Simulation summary

orthorhombic thulium orthoferrite was studied in r²SCAN+U, where its E_f equals -2.93 eV/atom.
Within r²SCAN+rVV10, LiAsSe2 (Cc) is found to have an E_f of -0.64 eV/atom.
Li2MgGeO4 (lithium magnesium germanate) (Pmn2_1) was studied in r²SCAN, where its E_f equals -2.36 eV/atom.
Within r²SCAN, La9Co2Pb3 (P-3m1) is found to have an E_f of -0.45 eV/atom.
In experiments on CoTe2 (Pnnm), the formation enthalpy is -19.5 kcal/mol (measured at 603-723 K, corrected to 298 K with estimated heat capacity change, emf cell). marcasite-type cobalt ditelluride was studied in r²SCAN+rVV10, where its E_f equals -0.19 eV/atom.
TaNi6Al (P6_3/mmc) was studied in revTPSS, where its E_f equals -0.43 eV/atom.
Within r²SCAN, Zr7NbPd16Ga8 (Fm-3m) is found to have an E_f of -0.70 eV/atom.
ordered Ga0.5Al0.5P (P-4m2) was studied in HSE, where its E_f equals -0.63 eV/atom.
Within r²SCAN, Ba2CuO4 (I4/mmm) is found to have an E_f of -1.93 eV/atom.
Within GGA-PBEsol, TaW2B4 (Immm) is found to have an E_f of -0.55 eV/atom.
Nb16C (P4/mmm) (NM calculation) was studied in r²SCAN, where its E_f equals -0.04 eV/atom.
Within r²SCAN, scheelite-type samarium vanadate is found to have an E_f of -3.27 eV/atom.
CoWTeO6 (P21212) was studied in r²SCAN+U+rVV10, where its E_f equals -1.64 eV/atom.
Within r²SCAN, Ca2Ir2O7 (Fd-3m) is found to have an E_f of -1.79 eV/atom.
Ba12FeRu3O28 (P1) was studied in r²SCAN, where its E_f equals -2.00 eV/atom.
Within r²SCAN+rVV10, Mg4Zr3 (I4/mmm) is found to have an E_f of 0.00 eV/atom.